When the reaction Al-N-H* + TiCl4 → Al-N-TiCl3* + HCl (next cycle's ligand exchange; following N-H* + AlMe3 → N-AlMe2* + CH4 and then N-AlMe2* + NH3 → N-AlMe(NH2)* + CH4 and then N-AlMe(NH2)* + NH3 → N-Al(NH2)2* + CH4; the grafted Al is bonded to one N and two NH2 of the surface) on β-Si3N4(0001) slab with 6.0 NH2 and 6.0 NH surface sites per nm² (1.50 nm² cell) is calculated with r2SCAN+rVV10, the d_Ti–N (newly formed bond, final state) is 1.81 Å.